Simulation summary

Task: estimate the HSE06 on r2SCAN geometries result for a Ga atom (bonded to 4 O; 3.36 Å from the defect) at an O vacancy holding two H (charge 0; as two H on metals; the missing O was bonded to 3 In and 1 Ga; nearest metals Ga at 1.7 Å, In at 2.1 Å, In at 2.3 Å, In at 2.6 Å and Zn at 3.4 Å) in amorphous InGaZnO4 (remark: such values missed their lab check; a learned potential made the glass).
Answer: ⁷¹Ga QCC (C_Q) 17.0 MHz

Q: What does HSE06 on r2SCAN geometries give for a Ga atom (bonded to 4 O; 3.88 Å from the defect) at interstitial H (charge -1; as a hydroxyl; nearest metals Ga at 2.2 Å, Ga at 2.7 Å, Ga at 3.0 Å, Ga at 3.2 Å and Ga at 3.3 Å) in amorphous Ga2O3 (remark: such values missed their lab check; a learned potential made the glass; metals trap two of the electrons, and in HSE06 such forms are almost never as stable as charge +1; includes a lasting rearrangement of the glass)?
A: The ⁷¹Ga QCC (C_Q) is 14.8 MHz.